First-principles data

SrCuInTe3 [P21/m] was studied in r2SCAN+rVV10, where its pressure derivative of the band gap equals -7.5 meV/GPa, its calculated ∂E$_{g}$/∂(ln V) equals 0.29 eV, its calculated V(∂E$_{g}$^dir/∂V) equals 0.18 eV and its bulk modulus of elasticity equals 39.2 GPa. Within r2SCAN, ThRuH$_{3}$ [Cmcm] is found to have a bare intraband plasma frequency ħω_p of 3.51 eV, a minimum principal-axis bare plasma energy ħω_p,min of 0.74 eV, an energy of the lowest-lying plasmon of 12.83 eV, a fraction of incident sunlight absorbed by an opaque specimen of 54 %, a luminous transmittance T$_{lum}$ for a 10 nm thin film of 33 % and a hyperbolic bandwidth of 1.17 eV. Within r2SCAN, LaY$_{2}$Ru$_{2}$ [P4/mbm] is found to have a ρ × λ (worst axis) of 30.1 ×10⁻¹⁶ Ω m². Within r2SCAN, Sc$_{4}$Pd$_{5}$Al [P4/mmm] is found to have an interband contribution to ε$_{2}$ at 0.5 eV of 65, an interband contribution to ε$_{2}$ at 0.75 eV of 23, an interband contribution to ε$_{2}$ at 1 eV of 15, an interband contribution to ε$_{2}$ at 1.25 eV of 11, an interband contribution to ε$_{2}$ at 1.5 eV of 9.5 and an interband contribution to ε$_{2}$ at 2 eV of 6.8. Within r2SCAN, Sc4TiAs5 [I4/m] is found to have an interband contribution to ε$_{2}$ at 0.5 eV of 18, an interband contribution to ε$_{2}$ at 0.75 eV of 13, an interband contribution to ε$_{2}$ at 1 eV of 12, an interband contribution to ε$_{2}$ at 1.25 eV of 12, an interband contribution to ε$_{2}$ at 1.5 eV of 12 and an interband contribution to ε$_{2}$ at 2 eV of 14. Sc$_{5}$HfAu$_{6}$ [Immm] was studied in r2SCAN, where its g(E$_{F}$) equals 0.62 per eV per atom. La$_{4}$RuSeS$_{2}$ [P2/m] was studied in r2SCAN+rVV10, where its average interband contribution to Im(ε) in the 800–2500 nm range equals 9.6. Within r2SCAN, SrAl2S4 [I422] is found to have an effective hole mass parallel to the ab plane of 1.2 m₀ and a m$_{h}$* (∥ c) of 2.1 m₀. Within r2SCAN, Mn$_{3}$TiS$_{6}$ [R3] is found to have a mean atomic volume of 18.3 Å³ per atom. Ba$_{8}$As$_{4}$Br$_{3}$Cl [R-3m] was studied in r2SCAN+rVV10, where its NN Ba–As separation equals 3.23 Å, its NN Ba–Cl separation equals 3.46 Å and its NN Ba–Br separation equals 3.48 Å. Within r2SCAN, MgAl$_{2}$S$_{4}$ [I-4] is found to have an average atomic basin volume of magnesium from Bader analysis of 6.5 Å3, an average atomic basin volume of aluminum from Bader analysis of 5.2 Å3 and an average atomic basin volume of sulfur from Bader analysis of 34.5 Å3. Within r2SCAN, CuV2S4 [F-43m] is found to have an average spin moment per V atom including induced moments of 1.5 Bohr magnetons. Cu2Fe2Ge4O13 [P21/m] was studied in r2SCAN+U, where its V$_{zz}$ at the Cu nucleus equals -13.5 ×10²¹ V/m², its η$_{Q}$(Cu) equals 0.27, its abs(C$_{Q}$) for Cu equals 72.0 MHz, its highest Cu NQR frequency equals 36.4 MHz, its V$_{zz}$ at the Fe nucleus equals -3.46 ×10²¹ V/m² and its η$_{Q}$(Fe) equals 0.62. Sc$_{4}$GeSiC [Cmcm] was studied in r2SCAN, where its bulk modulus K equals 98 GPa. PuTiBr$_{6}$ [C2/m] was studied in r2SCAN+U+rVV10, where its site-projected magnetic moment of Pu equals 4.82 Bohr magnetons and its site-projected magnetic moment of Ti equals 0.89 Bohr magnetons. Y$_{3}$AuGa$_{3}$Ge$_{2}$ [P-62m] was studied in r2SCAN, where its density of states at the Fermi level with spin-orbit coupling equals 0.48 per eV per atom. The 119Sn Mössbauer spectrum of Ac2MgSnO6 [P21/c] was studied in r2SCAN, where its isomer shift (IS) at the Sn site relative to CaSnO$_{3}$ or SnO$_{2}$ equals 0.12 mm/s, its quadrupole splitting ΔE$_{Q}$ of Sn equals -0.08 mm/s, its V$_{zz}$ at the Sn nucleus equals 0.86 ×10²¹ V/m² and its η$_{Q}$(Sn) equals 0.95. C$_{12}$H$_{14}$CaN$_{2}$O$_{8}$ [C2/m] was studied in r2SCAN+rVV10, where its in-plane effective electron mass m*$_{e}$,∥ equals 10 m₀, its m*$_{DOS}$ (electrons) equals 9.5 m₀, its N$_{C}$ (300 K) equals 7.4e+20 cm⁻³, its gap to the next-higher conduction band equals 0.11 eV, its hole effective mass equals 1.9 m₀ and its hole effective mass parallel to the layers equals 1.4 m₀. Within r2SCAN, BaY$_{6}$Si$_{3}$B$_{6}$O$_{24}$F$_{2}$ [P3m1] is found to have an effective mass of electrons in the (001) plane of 1.3 m₀ and a c-axis electron effective mass of 0.84 m₀. Within r2SCAN, Mg3PdAg2 [P-3m1] is found to have a mean atomic volume of 17.2 Å³ per atom. C10H8O8Zn [C2/c] was studied in r2SCAN+rVV10 shifted to the HSE06 gap, where its principal refractive index at 589 nm (axis inclined 3° to c) equals 1.81, its refractive index nearly perpendicular to (100) at a wavelength of 589 nm equals 1.98 and its index of refraction along b at a wavelength of 589 nm equals 2.34. FeGa$_{2}$GeO$_{6}$ [C2/c] was studied in r2SCAN+U shifted to the HSE06 gap, where its static refractive index n(0) equals 1.94, its ε$_{∞}$ equals 3.75, its RI at 589 nm equals 1.98, its double refraction at long wavelengths equals 0.044, its birefringence at 589 nm equals 0.049 and its direct absorption onset at α = 1 μm⁻¹ equals 3.47 eV. Within r2SCAN+rVV10, Rb$_{2}$GeTe$_{2}$Se [C2/m] is found to have a calculated smallest direct gap of 1.25 eV and a calculated electronic band gap E$_{g}$ with SOC included of 1.17 eV. AgAuF$_{5}$ [C2/c] was studied in r2SCAN+rVV10, where its V$_{zz}$ at the Ag nucleus equals 13.3 ×10²¹ V/m² and its η$_{Q}$(Ag) equals 0.87. Ti$_{3}$PdPt$_{2}$ZnIn$_{2}$ [Amm2] was studied in r2SCAN, where its stiffness coefficient c$_{44}$ equals 69.5 GPa, its stiffness coefficient c$_{55}$ equals 71.3 GPa and its stiffness coefficient c$_{66}$ equals 60.4 GPa. C$_{9}$H$_{20}$ClO$_{3}$PV [P-1] was studied in r2SCAN+rVV10, where its net spin moment equals 0.03 μB/atom. Within r2SCAN+rVV10, C2H8Cl2CoN4S2 [Cc] is found to have an energy above the convex hull of 115 meV per atom, an E$_{coh}$ of 3.94 eV per atom and a D$_{calc}$ of 1.96 g/cm³. Within r2SCAN+rVV10, La$_{6}$AsTe$_{3}$S$_{2}$ [C2/m] is found to have a small-sphere absorption in water over the 400–700 nm range of 14 μm²/μm³ and a small-sphere absorption in water over the 700–1350 nm range of 21 μm²/μm³. Within r2SCAN shifted to the HSE06 gap, CaWO$_{4}$ [P2$_{1}$/c] is found to have an index of refraction along b at a wavelength of 589 nm of 2.29, a refractive index at 589 nm for light polarized at 36° to a of 2.32 and a principal refractive index at 589 nm (axis inclined 54° to c) of 2.41. Measurements on CaWO4 (I41/a) find a refractive index of 1.92 (single crystal, at 589 nm, in the basal plane, 298 K). Within r2SCAN, CaUO$_{2}$(SeO$_{3}$)$_{2}$ [P-1] is found to have an energy above the convex hull of 0.0 meV per atom, an E$_{coh}$ of 5.11 eV per atom, a D$_{calc}$ of 5.08 g/cm³ and a SOC-corrected formation energy of -2.174 eV per atom. Within r2SCAN, MnCoIrGe [F-43m] is found to have a bulk modulus K of 216 GPa. Within r2SCAN + spin-orbit coupling, SrBi$_{2}$O$_{4}$ [R-3m] is found to have a valence-band spin splitting of 0.00 meV, a valence-band spin-splitting coefficient α of 0.00 eV Å, a spin splitting of the conduction band of 0.00 meV and a conduction band spin splitting parameter α$_{c}$ of 0.00 eV Å.